First-principles data

Q: What does PBE+D3(BJ) give for aluminum bromide (AlBr<sub>3</sub>) (C2/m)?
A: The maximum zone-centre vibrational frequency of the computational cell is 371.2 cm-1.

Task: estimate the PET-MAD-S 1.6 (machine-learned potential) result for rhombohedral bismuth.
Answer: maximum zone-centre vibrational frequency of the computational cell 109.0 cm-1

Task: estimate the DFT-PBE result for cubic perovskite rubidium nickel fluoride (cell parameters taken from KNiF<sub>3</sub>).
Answer: maximum zone-centre vibrational frequency of the computational cell 458.0 cm-1 and maximum site-projected spin moment 1.597 μ_B

Task: estimate the rigid-ion Morse (force field) result for nickel oxide (NiO) (R-3m) (+1.8% [11-20]/[1-100] shear strain).
Answer: maximum zone-centre vibrational frequency of the computational cell 722.8 cm-1, energy difference ΔE with respect to the unstrained lattice 1.079 meV/atom and shearing stress 2.089 GPa